Computed values

We ran DFT (PBEsol) on a cobalt dopant on an iron site (Co_{Fe}) in YFeIrSi2 [I-4m2, tetragonal] (1 in every 5 substituted) and found that its density of states within about 0.4 eV of the Fermi level is 0.507 states/eV per atom.

When a neutral silicon vacancy (V_{Si}) (site 2 of 3) in Zr2CoPt3Si4 [P-4m2, tetragonal] (40-atom host supercell) is calculated with HSE06 hybrid DFT, the density of states within about 0.4 eV of the Fermi level is 0.302 states/eV per atom, the spin polarisation near the Fermi level is 3.79 % and the largest spin moment on one atom is 1.499 μB.

We ran DFT (PBEsol) on O substituting for N (site 2 of 3) in Ti2W3N5 [P-6m2] (1 in 20) and found that its density of states within about 0.4 eV of the Fermi level is 0.342 states/eV per atom.

When Ta2AlC [Cmcm] is calculated with HSE12s, the density of states within about 0.4 eV of the Fermi level is 0.287 states/eV per atom.

We ran r2SCAN meta-GGA on a lead dopant on a tin site (Pb_{Sn}) in TaNbSn4 [I4/mcm, tetragonal] (1 in every 16 substituted) and found that its density of states within about 0.4 eV of the Fermi level is 0.526 states/eV per atom.

We ran HISS on a neutral He interstitial in Ca5Ga2Al [Fmmm] (32-atom cell) and found that its density of states within about 0.4 eV of the Fermi level is 0.480 states/eV per atom.

We ran AM05 on a neutral silicon vacancy (V_{Si}) (site 4 of 5) in SnSi5C2Ge4 [P1, triclinic] (24-atom host supercell) and found that its density of states within about 0.4 eV of the Fermi level is 0.162 states/eV per atom.

We ran HSE06 hybrid DFT on LaRhSn2 [C2/m, monoclinic] and found that its density of states within about 0.4 eV of the Fermi level is 0.347 states/eV per atom.

When a bromine dopant on a carbon site (Br_{C}) in vanadium aluminium carbide MAX phase [P63/mmc, hexagonal] (1 in every 8 substituted) is calculated with vdW-DF3-opt2, the density of states within about 0.4 eV of the Fermi level is 0.646 states/eV per atom.

When a neutral nitrogen vacancy (V_{N}) (next to 3 Ta, 1 Ti and 2 Zr) in ZrTiTa2N4 [Pmm2, orthorhombic] (32-atom host supercell) is calculated with DFT (PBEsol), the density of states within about 0.4 eV of the Fermi level is 0.370 states/eV per atom.

When a rhodium dopant on a cobalt site (Rh_{Co}) (next to 11 Co and 1 Cr) in CrCo8 [I4/mmm, tetragonal] (1 in every 24 substituted) is calculated with mBEEF, the density of states within about 0.4 eV of the Fermi level is 0.774 states/eV per atom, the spin polarisation near the Fermi level is -20.97 %, the net spin moment of the cell is 46.38 μB and the largest spin moment on one atom is 2.264 μB.

We ran DFT (PBEsol) on neutral antisite tantalum on the platinum sublattice (Ta_{Pt}) (site 4 of 5) in TaNbPt14 [P4/mmm, tetragonal] (32-atom host supercell) and found that its density of states within about 0.4 eV of the Fermi level is 0.796 states/eV per atom.